Simulation summary

HSE06 gives Al$_2$GaAs$_2$Sb(010) (space group Imm2, orthorhombic) (t$_{film}$ = 12.4 Å) a calculated lowest direct band-gap energy E$_{dir}$ of 1.778 eV.